DFT results

- a regular Si-Si bond with added H near the interface of nitrided SiO2 on Si(001), 1.2 Å into the Si from interface 1: r²SCAN (remark: one site in one model; shallow levels aren't counted; the defect moves or rebonds away from this site) stable charge with the Fermi level at the VBM of Si 1 e, stable charge with the Fermi level at the CBM of Si -1 e
- Si_2O≡Si• defect near the interface of the La-doped HfO2/SiO2/Si(001) stack, 0.4 Å into the Si from interface 4, the lower (001) face of Si against SiO2: TASK (remark: one site in one model; shallow levels aren't counted) stable charge with the Fermi level at the VBM of Si 0.00 e, stable charge with the Fermi level at the CBM of Si -1 e